r2SCAN+rVV10 run on TaTe₄(110)/Co₂MnSi(110) finished: interface separation energy = 1.71 J/m^2, minimum atom–atom distance between film and substrate = 2.50 Å, contact potential across the interface = -0.868 eV
r2SCAN+rVV10 with HSE06 band edges run on YPO₄(110) with an AlGaN₂(010) [wurtzite (10-10)] overlayer finished: band offset VBM(AlGaN₂) − VBM(YPO₄) = 2.24 eV, band offset CBM(AlGaN₂) − CBM(YPO₄) = -1.24 eV
r2SCAN+rVV10 run on Cu₂CdSiTe₄(001)/BaZrO₃(100) finished: interface separation energy = 0.822 J/m^2, minimum atom–atom distance between film and substrate = 1.93 Å, dipole potential step across the interface = 0.322 eV
r2SCAN with HSE06 band edges run on Ti3La on amorphous HfO2 (remark: a learned potential made the glass; doubtful) finished: hole Schottky barrier = 4.53 eV
r2SCAN+rVV10 run on P63/mcm Y5Si3(10-10) on P63/mmc AgAlO2(10-10) (remark: this method failed a lab check: work of separation) finished: interface separation energy = 3.10 J/m^2
r2SCAN+rVV10 run on Cd(101̄0)/Ba₂ZnO₃(001) finished: minimum atom–atom distance between film and substrate = 2.20 Å, dipole potential step across the interface = 1.66 eV
r2SCAN+rVV10 with HSE06 band edges run on BaF₂(111)/Mo(110) interface finished: electron Schottky barrier = 3.17 eV
r2SCAN+rVV10 run on Fm-3m Pd(110) on F-43m ThNiSn(110) finished: minimum atom–atom distance between film and substrate = 2.57 Å, dipole potential step across the interface = 1.48 eV